First-principles data

Fe2CoNi (space group P4mm), +1.5% uniaxial strain along [100], other dimensions held by DFT-PBEsol → average nearest-neighbor distance 2.479 angstrom, shortest Fe–neighbor distance in the first coordination shell 2.470 angstrom, longest Fe–X distance (X = first-shell neighbor) 2.520 angstrom
Hf₂S₃Se₃Ti (space group P3m1, No. 156) by rev-vdW-DF2 → ΔHf -1.4 eV atom⁻¹
ordered Mg₀.₂₅Zn₀.₇₅O (space group Pm, No. 6) by PET-MAD-S 1.6 (machine-learned potential) → cell volume per atom 12 A^3/atom
HfS₄Sn (space group I2₁2₁2₁, No. 24) by DFT-PBE → calculated band gap 0.5 eV